compound	symmetry	case	method	remark	Bi 4f core-level binding energy shift relative to substitutional Bi on the Al site in charge state +2 [eV]
rhombohedral LaAlO3	R-3c	Bi on Al's site, charge 0, atom: Bi with 6 O at 2.19 to 2.20 Å, part of the defect	HSE06 ΔSCF on r²SCAN geometries	such values missed their lab check, which had only other elements; the frozen core may make Bi's shifts too large	-1.83